Simulation summary

Ca6Bi2NS (space group No. 225) by r2SCAN+rVV10 -> V_zz(S) 0.00 ×10²¹ V/m²
Hf3ZrSi2 (space group No. 42) by r²SCAN -> orbital-resolved DOS at E_F for Hf 5d (eV⁻¹ per Hf atom) 0.50, orbital-resolved DOS at E_F for Zr 4d (eV⁻¹ per Zr atom) 0.49, orbital-resolved DOS at E_F for Si 3p (eV⁻¹ per Si atom) 0.087
Ba2TcH6 (space group No. 225) by r²SCAN -> minimum Tc–H interatomic distance 1.79 Å, minimum Ba–H interatomic distance 2.88 Å
CaAg2GeS4 (space group No. 121) by r²SCAN -> band gap pressure coefficient 5.6 meV/GPa, computed bandgap volume deformation potential α_V -0.29 eV, computed slope of the minimum direct gap vs. ln(V/V_0) 2.23 eV, bulk modulus under hydrostatic loading 52.0 GPa
Sc4Ni2InSi4 (space group No. 12) by r²SCAN -> N(E_F) 0.31 per eV per atom
KSrSbS4 (space group No. 11) by r2SCAN+rVV10 -> average volume of potassium atoms by Bader partitioning 21.7 Å^3, average volume of strontium atoms by Bader partitioning 19.3 Å^3, average volume of antimony atoms by Bader partitioning 18.0 Å^3, average volume of sulfur atoms by Bader partitioning 35.0 Å^3
FePt4Cu3 (space group No. 123) by r²SCAN -> magnetization 0.45 T, degree of spin polarisation at the Fermi energy 15 %
chrysoberyl-type beryllium chromite by r2SCAN+U -> density of states effective mass for electrons 4.8 m0, conduction band effective density of states N_c at room temperature 2.7e+20 cm⁻³, energy distance to the next-lowest conduction band with the same spin orientation 0.26 eV, hole eff. mass 12 m0, effective hole mass for density of states calculations 21 m0, effective density of states in the valence band at room temperature 2.5e+21 cm⁻³
Y8InSe4 (space group No. 87) by r2SCAN+rVV10 -> ρλ along the worst axis 41.3 ×10⁻¹⁶ Ω m²
Tl6Si2O7 (space group No. 147) by r²SCAN -> number of electrons in occupied 2p states per O atom 5.1, oxygen 2p band centre (filled states only, valence band top at zero) -3.46 eV
La3AcH8 (space group No. 221) by r²SCAN -> ⟨q_Bader⟩(La) 1.57 e, ⟨q_Bader⟩(Ac) 1.68 e, ⟨q_Bader⟩(H) -0.80 e
Pd7Ga2Sn (space group No. 139) by r²SCAN -> unscreened plasma energy of the conduction electrons 4.24 eV, smallest principal Drude plasma energy ħω_p 3.96 eV, LSPR quality factor −ε′/ε″ (λ = 633 nm) 0.31, opaque-surface solar absorptance α_sol 36 %, luminous transmittance of a 10 nm thick film 25 %, spectral extent of optical hyperbolicity 0.00 eV